Calculated properties

crystal & space group & system & expt. & functional & remark & result \\
\hline
CoNi5Ti & I4mm, No. 107 & - & - & PBEsol+DMFT & - & largest lasting moment of a d shell in the paramagnet 1.211 μB; largest instantaneous moment of a d shell 1.722 μB; mass enhancement of the quasiparticles 2.413 \\
CoPd5 & Amm2, No. 38 & - & - & PET-OMat-S (machine-learned potential) & without LO-TO splitting & highest zone-center phonon frequency 218 cm⁻¹ \\
Ti2Ir4Ni2B & I4/mmm & - & - & BEEF-vdW & - & formation energy -0.61 eV per atom \\
V6ReMn & Cmmm & - & - & PET-OMat-S (machine-learned potential) & without LO-TO splitting & highest zone-center phonon frequency 332 cm⁻¹ \\
WTeO6 & Cmmm, No. 65 & - & - & PBE0@PBE & - & calculated band gap 3.57 eV \\
Y3TaS7 & Cmcm, No. 63 & - & - & DFT-PBEsol & doubtful & hole mass (harmonic mean over directions) 0.569 m_e \\
B2 MnPd & Pm-3m, No. 221 & +2.4% biaxial strain in the (001) plane & - & WC & not the ground state & net magnetic moment 2.20 μB per atom \\
cubic HgTe & F-43m, No. 216 & -3% biaxial strain in the (110) plane, other dimensions held & unstrained HgTe (F-43m): band gap 0.0 eV (300 K) & B1WC & doubtful: the k-mesh, or the interpolation on it, may be too coarse & calculated smallest direct gap 0.346 eV \\
Lu2NiZnO6 & C2/m, No. 12 & - & - & PET-OMat-S (machine-learned potential) & - & volume 10.8 Å³ per atom \\
MgSnBi2 & I-42d, No. 122 & at 6 GPa & - & DFT-r2SCAN & - & volume 33.0 Å³ per atom \\
TaCr2B4 & Immm & - & - & DFT-r2SCAN & - & lattice constant a 3.006 Å; lattice constant b 3.093 Å; lattice constant c 13.12 Å; density 8.935 g/cm³; mean distance to the nearest neighbour 1.974 Å \\
GaAl4P2As3 & R3m & - & - & SevenNet-l3i5 (machine-learned potential) & - & lowest optical phonon at the zone centre (negative if imaginary) 48.75 cm⁻¹ \\